DFT results

* In2GaAlAs3P in Cm, (010) surface, 10.3 Å film: PBE0@PBE conduction band minimum below the vacuum level 3.69 eV
* trigonal Sc2AlN3 in P-3m1, trigonal, (10-10) facet, slab thickness = 5.4 Å: PBE conduction band minimum below the vacuum level 3.08 eV
* Cu3In2AlO6, (100) film, slab thickness of about 14 Å, surface indexed in the ordered cell: optB86b-vdW conduction band minimum below the vacuum level 5.68 eV
* SnPtSe4, sheet: PBEsol conduction band minimum below the vacuum level 4.62 eV
* zirconium disulfide (ZrS2), neutral missing Zr atom in a sheet, calculated in a cell of 36 atoms: PBEsol (remark: doubtful) conduction band minimum below the vacuum level 5.11 eV
* BeZn3S3Se in R3m, (11-20) surface, 5.6 Å film: PBEsol conduction band minimum below the vacuum level 3.86 eV
* tetragonal Ca3BN3 in P4/mmm, tetragonal, (110) facet, slab thickness = 10.1 Å: optB88-vdW conduction band minimum below the vacuum level 1.76 eV
* rhombohedral MgZnSe2 in R-3m, rhombohedral, (10-10) facet, slab thickness = 5.5 Å: PBEsol conduction band minimum below the vacuum level 4.21 eV
* rhombohedral thallium arsenic selenide (Tl3AsSe3) in R3m, rhombohedral, (11-20) facet, slab thickness = 9.7 Å: HSE06@PBE conduction band minimum below the vacuum level 3.39 eV
* rhombohedral Ga2Al2As3Sb in R3m, rhombohedral, (11-20) facet, slab thickness = 6.2 Å: PBE conduction band minimum below the vacuum level 4.79 eV
* rhombohedral In2TeSe in R3m, rhombohedral, sheet, 2-layer: PBE+D3(BJ) (remark: doubtful) conduction band minimum below the vacuum level 4.75 eV
* orthorhombic KLaC2O6 in Pmn2_1, orthorhombic, (100) facet, slab thickness = 5.1 Å: PBE+D3(BJ) conduction band minimum below the vacuum level 2.38 eV
* rhombohedral Zn2PBr in R3m, rhombohedral, sheet, 4-layer: HSEsol (remark: doubtful) conduction band minimum below the vacuum level 4.14 eV
* trigonal InGaAs2 in P3m1, trigonal, (11-20) facet, slab thickness = 6.3 Å: PBE conduction band minimum below the vacuum level 4.33 eV
* orthorhombic In2AlAs2Sb in Imm2, orthorhombic, (010) facet, slab thickness = 4.3 Å: PBEsol conduction band minimum below the vacuum level 3.79 eV
* α-quartz silica, (0001) facet, slab thickness = 12.7 Å: PW91 conduction band minimum below the vacuum level 4.54 eV; vs experimental value: SiO2 (phase not stated): electron affinity 0.9 eV